crystal; method; remark; calculated gap with tail states [eV]
amorphous Mg46Si38Sc16 oxide; DFT-HSE06; a learned potential made the glass; 5.51
Mg₀.₃₉Si₀.₃₉Ta₀.₂₂O₁.₁₈₈N₀.₃₅₅ glass; DFT-r2SCAN; a learned potential made the glass; 3.03
amorphous Si72Ta28 oxynitride with 40% N; DFT-r2SCAN; a learned potential made the glass; 2.10
SiON₀.₆₆₇ glass; DFT-HSE06; a learned potential made the glass; 4.67
83.7SiO₂-9.9Al₂O₃-6.4Sc₂O₃ glass (mol%); DFT-HSE06; a learned potential made the glass; 5.98
amorphous Si63.5Mg36.5 oxide; DFT-HSE06; a learned potential made the glass; 5.48
55Al₂O₃-31SiO₂-14MgO glass (mol%); DFT-HSE06; a learned potential made the glass; 5.33
78.8SiO₂-21.2Ta₂O₅ glass (mol%); DFT-HSE06; a learned potential made the glass; 5.30
amorphous Si36Mg25Y24La15 oxide; DFT-HSE06; a learned potential made the glass; 5.52
amorphous Si64La36 oxynitride with 21% N; DFT-r2SCAN; a learned potential made the glass; 3.44
39Al₂O₃-23.6Sc₂O₃-37.4SiO₂ glass (mol%); DFT-HSE06; a learned potential made the glass; 5.69
53.4SiO₂-41.9MgO-4.7Ta₂O₅ glass (mol%); DFT-HSE06; a learned potential made the glass; 5.46
71SiO₂-29MgO glass (mol%); DFT-HSE06; a learned potential made the glass; 5.47
SiO₁.₀₆₃N₀.₆₂₄ glass; DFT-HSE06; a learned potential made the glass; 4.38
amorphous Sr55Si23Al22 oxide; DFT-r2SCAN; a learned potential made the glass; 3.79
57MgO-31.3SiO₂-11.7Al₂O₃ glass (mol%); DFT-r2SCAN; a learned potential made the glass; 4.10